## amorphous HfO2 with 6.7×10¹⁴ OH/cm², reaction O-H* + Hf(OtBu)4 → O-Hf(OtBu)3* + tBuOH (Hf(OtBu)4 = tetrakis(tert-butoxo)hafnium) at a full inhibitor layer of aniline (bound by aniline + OH* → C6H6N* + H2O; 4.2 per nm²), 1.19 nm² surface unit cell, gas-phase pressure of 10 Pa
transition-state theory on optB88-vdW//r2SCAN+rVV10 results
remark: not checked against measurements; a surface atom is drawn up, over an unknown barrier; an unconfirmed saddle; crowded by its periodic images; one patch of a glass that a learned potential made; with estimated vibrations
Arrhenius activation energy for reaction from the adsorbed state (250 °C): 2.17 eV
log10 of the surface reaction rate constant relative to the adsorbed state, k in s⁻¹, T = 250 °C: -12.1

## amorphous SiO2 with 4.1×10¹⁴ OH/cm², reaction O-H* + RuCpEt(CO)2 → O-RuEt(CO)2* + CpH (RuCpEt(CO)2 = dicarbonyl(cyclopentadienyl)(ethyl)ruthenium) at a full inhibitor layer of (dimethylamino)trimethylsilane (bound by SiMe3(NMe2) + H* → SiC3H9* + C2H7N; 2.8 per nm²), less one molecule per cell,, 1.45 nm² surface unit cell, gas-phase pressure of 10 Pa
transition-state theory on rev-vdW-DF2//r2SCAN+rVV10 results
remark: not checked against measurements; one patch of a glass that a learned potential made; the slab has a lower form; with estimated vibrations
Arrhenius activation energy for reaction from the adsorbed state (250 °C): 1.76 eV
log10 of the surface reaction rate constant relative to the adsorbed state, k in s⁻¹, T = 250 °C: -4.4
common logarithm of the rate coefficient for the reverse process (per second) at 250 °C: 9.6
−kB d ln k_des/d(1/T) of the gaseous product at 250 °C: 0.73 eV
base-10 logarithm of the product desorption rate constant in s⁻¹ at 250 °C: 9.5
log10 of the reaction probability per surface collision at 250 °C: -17.3

## amorphous Si3N4 with surface densities of 4.3 NH2 and 4.3 NH per nm², reaction triazole → C2H2N3* + H* (by N-H scission, opening one of the surface's Si-N bonds; triazole = 1,2,4-triazole), 1.16 nm² surface unit cell, gas-phase pressure of 10 Pa
transition-state theory on rev-vdW-DF2//r2SCAN+rVV10 results
remark: this method missed its lab check on sticking probabilities; a lower path may exist; an unconfirmed saddle; its edge-sharing tetrahedra may be unusually reactive; one patch of a glass that a learned potential made; the slab has a lower form; with estimated vibrations
Arrhenius activation energy for reaction from the adsorbed state (250 °C): 0.86 eV
log10 of the surface reaction rate constant relative to the adsorbed state, k in s⁻¹, T = 250 °C: 4.1
common logarithm of the rate coefficient for the reverse process (per second) at 250 °C: 6.3
log10 of the forward rate per site in s⁻¹ at 250 °C, ignoring the reverse reaction: 0.2

## bare (110) face of molybdenum, reaction Ru(tmm)(CO)3 → C7H5O3Ru* + H* (by C-H scission; Ru(tmm)(CO)3 = tricarbonyl(trimethylenemethane)ruthenium) at a full inhibitor layer of ethanol (bound by EtOH → C2H5O* + ½ H2; 5.9 per nm²), 1.54 nm² surface unit cell, gas-phase pressure of 10 Pa
transition-state theory on rev-vdW-DF2//r2SCAN+rVV10 results
remark: not checked against measurements; an unconfirmed saddle; the inhibitors move aside, over an unknown barrier; with estimated vibrations
Arrhenius activation energy for reaction from the adsorbed state (250 °C): 0.48 eV
log10 of the surface reaction rate constant relative to the adsorbed state, k in s⁻¹, T = 250 °C: 6.0
common logarithm of the rate coefficient for the reverse process (per second) at 250 °C: 6.3
log10 of the reaction probability per surface collision at 250 °C: -9.2

## non-crystalline RuO2 skin on Ru(0001) carrying 3.8 OH groups per nm² (native oxide of ruthenium, modelled), reaction Ru(tmm)(CO)3 → Ru(tmm)(CO)2* + CO (Ru(tmm)(CO)3 = tricarbonyl(trimethylenemethane)ruthenium) at a full inhibitor layer of aniline (bound by aniline + OH* → C6H6N* + H2O; 3.8 per nm²), less one molecule per cell,, 1.57 nm² surface unit cell, gas-phase pressure of 10 Pa
transition-state theory on optB88-vdW//r2SCAN+rVV10 results
remark: not checked against measurements; from a constrained structure, not a true saddle; its electronic state is in doubt; one patch of a glass that a learned potential made; the true top may be higher; with estimated vibrations
Arrhenius activation energy for reaction from the adsorbed state (250 °C): 1.60 eV
log10 of the surface reaction rate constant relative to the adsorbed state, k in s⁻¹, T = 250 °C: -3.0
log10 of the reaction probability per surface collision at 250 °C: -10.8

## amorphous TiO2 with 4.1 OH per nm², reaction O-H* + MoOCl4 → O-MoOCl3* + HCl, 1.46 nm² cell, gas at 10 Pa
transition-state theory on optB88-vdW//r2SCAN+rVV10 results
remark: r2SCAN+rVV10 missed its lab check on sticking probabilities; a lower path may exist; one patch of a glass that a learned potential made; with estimated vibrations
Arrhenius activation energy for reaction from the adsorbed state (250 °C): 0.44 eV
log10 of the surface reaction rate constant relative to the adsorbed state, k in s⁻¹, T = 250 °C: 8.3
common logarithm of the rate coefficient for the reverse process (per second) at 250 °C: 6.8
log10 of the reaction probability per surface collision at 250 °C: -0.1

## pristine TiN(100), reaction Hf(MeCp)2Me(OMe) → Hf(MeCp)2(OMe)* + Me* (Hf(MeCp)2Me(OMe) = methoxo(methyl)bis(methylcyclopentadienyl)hafnium), 1.16 nm² surface unit cell, gas-phase pressure of 10 Pa
transition-state theory on rev-vdW-DF2//r2SCAN+rVV10 results
remark: this method missed its lab check on sticking probabilities; a higher saddle may lie on the way; crowded by its periodic images
Arrhenius activation energy for reaction from the adsorbed state (250 °C): 0.64 eV
log10 of the surface reaction rate constant relative to the adsorbed state, k in s⁻¹, T = 250 °C: 6.3
common logarithm of the rate coefficient for the reverse process (per second) at 250 °C: 4.8
log10 of the forward rate per site in s⁻¹ at 250 °C, ignoring the reverse reaction: -0.8

## wurtzite-type CoO(0001) surface with a bridging OH coverage of 5.7 nm⁻² (model of the native oxide of Co), reaction O-H* + Mo(NMe2)4 → O-Mo(NMe2)3* + HNMe2 (Mo(NMe2)4 = tetrakis(dimethylamido)molybdenum), 1.40 nm² surface unit cell, gas-phase pressure of 10 Pa
transition-state theory on optB88-vdW//r2SCAN+rVV10 results
remark: r2SCAN+rVV10 missed its lab check on sticking probabilities; a spin crossing wasn't calculated; an electron probably moves on adsorption; includes a rearrangement of the surface; its electronic state is in doubt; this method nearly closes the oxide's gap
Arrhenius activation energy for reaction from the adsorbed state (250 °C): 0.87 eV
log10 of the surface reaction rate constant relative to the adsorbed state, k in s⁻¹, T = 250 °C: 4.2

## bare (0001) face of cobalt, reaction Ru(EtCp)2 → C14H17Ru* + H* (by C-H scission; Ru(EtCp)2 = bis(ethylcyclopentadienyl)ruthenium) at a full inhibitor layer of 3-hexyne (bound by hexyne → C6H9* + ½ H2; 3.4 per nm²), 1.47 nm² surface unit cell, gas-phase pressure of 10 Pa
transition-state theory on rev-vdW-DF2//r2SCAN+rVV10 results
remark: not checked against measurements; a higher saddle may lie on the way; an unconfirmed saddle; with estimated vibrations
Arrhenius activation energy for reaction from the adsorbed state (250 °C): 1.94 eV
log10 of the surface reaction rate constant relative to the adsorbed state, k in s⁻¹, T = 250 °C: -5.6
common logarithm of the rate coefficient for the reverse process (per second) at 250 °C: 10.2
log10 of the reaction probability per surface collision at 250 °C: -18.9

## bare (111) face of copper, reaction [C4H9O3P]H* + Hf(OtBu)4 → [C4H9O3P]Hf(OtBu)3* + tBuOH (Hf(OtBu)4 = tetrakis(tert-butoxo)hafnium) at a full inhibitor layer of butylphosphonic acid (bound by BuPO3H2 → PC4H10O3* + ½ H2; 5.4 per nm²), less one molecule per cell,, 1.48 nm² surface unit cell, gas-phase pressure of 10 Pa
transition-state theory on r2SCAN+rVV10 results
remark: not checked against measurements; a higher saddle may lie on the way; an unconfirmed saddle; the reference layer relaxed to a lower form; with estimated vibrations
Arrhenius activation energy for reaction from the adsorbed state (250 °C): 2.85 eV
base-10 logarithm of the Arrhenius A factor for reaction from the adsorbed precursor state in s⁻¹ at 250 °C: 12.7
log10 of the surface reaction rate constant relative to the adsorbed state, k in s⁻¹, T = 250 °C: -14.8
log10 of the reaction probability per surface collision at 250 °C: -29.3

## bare (110) face of tungsten, reaction HfI4 → HfI3* + I* at a full inhibitor layer of trimethoxy(propyl)silane (bound by Si(nPr)(OMe)3 → SiC5H13O2* + CH2O* + ½ H2; 2.0 per nm²), 1.48 nm² surface unit cell, gas-phase pressure of 10 Pa
transition-state theory on optB88-vdW//r2SCAN+rVV10 results
remark: not checked against measurements; from a constrained structure, not a true saddle; the inhibitors move aside, over an unknown barrier; with estimated vibrations
Arrhenius activation energy for reaction from the adsorbed state (250 °C): 0.56 eV
log10 of the surface reaction rate constant relative to the adsorbed state, k in s⁻¹, T = 250 °C: 6.7
common logarithm of the rate coefficient for the reverse process (per second) at 250 °C: 4.6
log10 of the forward rate per site in s⁻¹ at 250 °C, ignoring the reverse reaction: 0.6

## bare (0001) face of ruthenium, reaction Hf(MeCp)2Me(OMe) → C14H19HfO* + H* (by C-H scission; Hf(MeCp)2Me(OMe) = methoxo(methyl)bis(methylcyclopentadienyl)hafnium) at a full inhibitor layer of ethanol (bound by EtOH → C2H5O* + ½ H2; 5.7 per nm²), 1.57 nm² surface unit cell, gas-phase pressure of 10 Pa
transition-state theory on rev-vdW-DF2//r2SCAN+rVV10 results
remark: not checked against measurements; an unconfirmed saddle; with estimated vibrations
Arrhenius activation energy for reaction from the adsorbed state (250 °C): 1.57 eV
log10 of the surface reaction rate constant relative to the adsorbed state, k in s⁻¹, T = 250 °C: -4.6
common logarithm of the rate coefficient for the reverse process (per second) at 250 °C: 9.4
log10 of the reaction probability per surface collision at 250 °C: -19.4

## hydroxylated ZrO2(-111) in the monoclinic phase, with 4.5 bridging OH/nm², reaction MoCl5 → MoCl4* + Cl* at a full inhibitor layer of bis(dimethylamino)dimethylsilane (bound by SiMe2(NMe2)2 + H* → SiC4H12N* + C2H7N; 2.3 per nm²), less one molecule per cell,, 1.33 nm² surface unit cell, gas-phase pressure of 10 Pa
transition-state theory on optB88-vdW//r2SCAN+rVV10 results
remark: not checked against measurements; from a constrained structure, not a true saddle; with estimated vibrations
Arrhenius activation energy for reaction from the adsorbed state (400 °C): 0.82 eV
log10 of the surface reaction rate constant relative to the adsorbed state, k in s⁻¹, T = 400 °C: 7.5
log10 of the forward rate per site in s⁻¹ at 400 °C, ignoring the reverse reaction: 4.1

## clean NiSi(010) (Pnma setting, b the shortest axis), reaction HfCl4 → HfCl3* + Cl* (with further changes of bonds), 1.13 nm² surface unit cell, gas-phase pressure of 10 Pa
transition-state theory on rev-vdW-DF2//r2SCAN+rVV10 results
remark: this method missed its lab check on sticking probabilities; includes a rearrangement of the surface; the slab has a lower form
Arrhenius activation energy for reaction from the adsorbed state (250 °C): 0.38 eV
log10 of the surface reaction rate constant relative to the adsorbed state, k in s⁻¹, T = 250 °C: 9.6
log10 of the forward rate per site in s⁻¹ at 250 °C, ignoring the reverse reaction: 4.1

## 4H-SiC(0001), with one OH on each top Si atom, reaction O-H* + Ru(EtCp)2 → O-Ru(EtCp)* + EtCpH (Ru(EtCp)2 = bis(ethylcyclopentadienyl)ruthenium), 0.98 nm² cell, gas at 10 Pa
transition-state theory on HSE06-D3(BJ)//r2SCAN+rVV10 results
remark: r2SCAN+rVV10 missed its lab check on sticking probabilities; a higher saddle may lie on the way; crowded by its periodic images; on the hexagonally stacked one of this polytype's two terraces; the saddle covers only part of the step
Arrhenius activation energy for reaction from the adsorbed state (250 °C): 3.02 eV
log10 of the surface reaction rate constant relative to the adsorbed state, k in s⁻¹, T = 250 °C: -17.6
common logarithm of the rate coefficient for the reverse process (per second) at 250 °C: 10.2
log10 of the reaction probability per surface collision at 250 °C: -28.1

## model native oxide of Cu: Cu2O(100), bridging OH coverage 5.6 per nm², reaction O-H* + hexyne → O-(hexyne·H)* (hexyne = 3-hexyne), 1.43 nm² surface unit cell, gas-phase pressure of 10 Pa
transition-state theory on HSE06-D3(BJ)//r2SCAN+rVV10 results
remark: r2SCAN+rVV10 missed its lab check on sticking probabilities; a lower path may exist
Arrhenius activation energy for reaction from the adsorbed state (250 °C): 1.93 eV
log10 of the surface reaction rate constant relative to the adsorbed state, k in s⁻¹, T = 250 °C: -7.3
common logarithm of the rate coefficient for the reverse process (per second) at 250 °C: -11.7
log10 of the reaction probability per surface collision at 250 °C: -16.9

## MoCl5-treated amorphous Ta2O5 (4.7 OH/nm², bearing MoCl4* and Cl*, with one O transferred from the surface to Mo in the optimized geometry), reaction MoOCl4* + H2 → MoHOCl3* + HCl, 1.27 nm² surface unit cell, gas-phase pressure of 10 Pa
transition-state theory on rev-vdW-DF2//r2SCAN+rVV10 results
remark: not checked against measurements; one patch of a glass that a learned potential made; the precursor's own reaction is doubtful; the reference surface relaxed to a lower form; the slab has a lower form
Arrhenius activation energy for reaction from the adsorbed state (250 °C): 1.15 eV
log10 of the surface reaction rate constant relative to the adsorbed state, k in s⁻¹, T = 250 °C: -1.0
common logarithm of the rate coefficient for the reverse process (per second) at 250 °C: 9.4
−kB d ln k_des/d(1/T) of the gaseous product at 250 °C: 0.37 eV
base-10 logarithm of the product desorption rate constant in s⁻¹ at 250 °C: 11.6
log10 of the reaction probability per surface collision at 250 °C: -13.8

## amorphous WO3 with 4.1 OH/nm² (model of the native oxide on W), reaction O-H* + Ru(tmm)(CO)3 → O-Ru(CO)3(tmm·H)* (Ru(tmm)(CO)3 = tricarbonyl(trimethylenemethane)ruthenium) at a full inhibitor layer of butylphosphonic acid (bound by BuPO3H2 + OH* → PC4H10O3* + H2O; 1.4 per nm²), 1.46 nm² surface unit cell, gas-phase pressure of 10 Pa
transition-state theory on optB88-vdW//r2SCAN+rVV10 results
remark: not checked against measurements; one patch of a glass that a learned potential made; with estimated vibrations
Arrhenius activation energy for reaction from the adsorbed state (250 °C): 0.68 eV
log10 of the surface reaction rate constant relative to the adsorbed state, k in s⁻¹, T = 250 °C: 6.0
common logarithm of the rate coefficient for the reverse process (per second) at 250 °C: 4.8
log10 of the forward rate per site in s⁻¹ at 250 °C, ignoring the reverse reaction: 0.8

## clean (001) surface of C54-type TiSi2, reaction Ru(tmm)(CO)3 → Ru(CO)3* + tmm* (Ru(tmm)(CO)3 = tricarbonyl(trimethylenemethane)ruthenium), 1.57 nm² surface unit cell, gas-phase pressure of 10 Pa
transition-state theory on r2SCAN+rVV10 results
remark: this method missed its lab check on sticking probabilities; from a constrained structure, not a true saddle; the slab has a lower form; with estimated vibrations
Arrhenius activation energy for reaction from the adsorbed state (250 °C): 0.37 eV
base-10 logarithm of the Arrhenius A factor for reaction from the adsorbed precursor state in s⁻¹ at 250 °C: 14.7
log10 of the surface reaction rate constant relative to the adsorbed state, k in s⁻¹, T = 250 °C: 11.1
common logarithm of the rate coefficient for the reverse process (per second) at 250 °C: -1.7
log10 of the reaction probability per surface collision at 250 °C: 0.0